* Mg3BN3 [P4/mmm], +2.4% uniaxial strain along [110]: MS1 calculated minimum direct band gap 0.678 eV
* cubic Ba2O6SnTi [Fm-3m], 6 GPa: DFT (r2SCAN) calculated minimum direct band gap 3.628 eV
* orthorhombic Be3HgSTe3 [Amm2]: DFT (PBEsol) calculated minimum direct band gap 0.725 eV
* Sr2SeF2 [I4/mmm]: hybrid DFT (HSE06) calculated minimum direct band gap 4.249 eV, direction-averaged hole mass m_h (harmonic mean) 0.819 m₀
* alpha-strontium metasilicate, (100) plane strained biaxially by +0.8%: r²SCAN50 calculated minimum direct band gap 9.657 eV
* PbHg4S4Se [R3m]: TPSSh calculated minimum direct band gap 0.673 eV
* monoclinic Be2HgS4Zn [Cm]: DFT (r2SCAN) calculated minimum direct band gap 2.175 eV
* cubic aluminum tantalate (AlTaO4) [F-43m], lattice fixed to that of AlVO4: PBE0-1/3 calculated minimum direct band gap 8.092 eV